First-principles data

Formula, Case, Method, Remark, "Shortest O-H···O hydrogen bond length, from the adsorbate's H to the acceptor [Å]", Largest change in O–H bond distance upon adsorption [Å], Largest change in C–F bond distance upon adsorption [Å]
hexafluoroacetylacetone (enol) adsorbed on β-Si3N4(0001) with 6.0 OH and 6.0 NH per nm², "coverage 0.67 per nm², intact", r2SCAN+rVV10, "the surface is metastable, as it has a lower form", 2.08, -0.021, 0.021